Simulation summary

CdCsSbSe3 [Cc, no. 9]
functional: r²SCAN+rVV10
binding energy of the indirect exciton with the ions' screening: 0.0578 eV
binding energy of the lowest exciton with the ions' screening: 0.0578 eV
radius of the lowest exciton with the ions' screening: 11.3 Å
phonon energy under which nine tenths of the ions' screening lies: 27 meV
share by which the ions weaken the lowest exciton's binding: 46 %

BaPbBr2F2 [P4mm]
functional: r²SCAN+rVV10
binding energy of the indirect exciton with the ions' screening: 0.0868 eV
binding energy of the lowest exciton with the ions' screening: 0.0868 eV
radius of the lowest exciton with the ions' screening: 7.0 Å
share by which the ions weaken the lowest exciton's binding: 70 %
phonon energy under which nine tenths of the ions' screening lies: 39 meV

Tl2PbI4 (thallium lead iodide) [Cmmm, no. 65]
functional: r²SCAN+rVV10
binding energy of the indirect exciton with the ions' screening: 0.0473 eV
binding energy of the lowest exciton with the ions' screening: 0.0473 eV
radius of the lowest exciton with the ions' screening: 16.1 Å
phonon energy under which nine tenths of the ions' screening lies: 13 meV
share by which the ions weaken the lowest exciton's binding: 51 %
ratio of the direct exciton's binding energy to the energy of the highest polar phonons: 4.65

CsCl-type TlI [Pm-3m, no. 221]
functional: r²SCAN+rVV10
binding energy of the indirect exciton with the ions' screening: 0.0143 eV
binding energy of the lowest exciton with the ions' screening: 0.0143 eV
radius of the lowest exciton with the ions' screening: 20.7 Å
phonon energy under which nine tenths of the ions' screening lies: 11 meV
share by which the ions weaken the lowest exciton's binding: 78 %
ratio of the direct exciton's binding energy to the energy of the highest polar phonons: 0.52

Rb2MgGeBr6 [P21]
functional: r²SCAN+rVV10
binding energy of the indirect exciton with the ions' screening: 0.1634 eV
binding energy of the lowest exciton with the ions' screening: 0.1634 eV
radius of the lowest exciton with the ions' screening: 5.6 Å
share by which the ions weaken the binding of the lowest exciton, be it direct or indirect: 51 %
phonon energy under which nine tenths of the ions' screening lies: 33 meV